{"formula": "gas-phase reaction CH3C(CH3)C(CH3)CH3 → CH3C(CH3)CCH3 + CH3", "xc": "ωB97M-V//PBE0-D3(BJ) in PySCF", "remark": "not checked against measurements", "298 K enthalpy of reaction [kJ/mol]": 405.5}
{"formula": "gas-phase reaction CH3NC(CH3)NCO → CH3C(N)NCO + CH3", "xc": "ωB97M-V//PBE0-D3(BJ)", "remark": "not checked against measurements", "298 K enthalpy of reaction [kJ/mol]": 333.5}